DFT-r2SCAN run on cobalt aluminum boride (Co10AlB3) (Fm-3m) finished: Al atomic magnetic moment μ(Al) = -0.05 μ_B, B atomic magnetic moment μ(B) = -0.10 μ_B
DFT-r2SCAN run on cerium americium oxide (Ce2AmO6) (P-3m1) finished: Ce atomic magnetic moment μ(Ce) = 0.04 μ_B, Am atomic magnetic moment μ(Am) = 4.82 μ_B
DFT-r2SCAN run on intermetallic Ti2Ni3Ir3 (Pmmm) finished: Ti atomic magnetic moment μ(Ti) = -0.06 μ_B
DFT-r2SCAN run on rubidium niobium fluoride (Rb3NbF7) (Cm) finished: Nb atomic magnetic moment μ(Nb) = 0.52 μ_B